At the r²SCAN level, LaFe3O6(011) surface (Iba2) (remark: perhaps lowered by a distortion) shows a surface formation energy of 1.15 J/m^2. According to r2SCAN+rVV10, the (10-10) facet of tungsten trioxide (WO3) (P31c) has a surface formation energy of 0.73 J/m^2.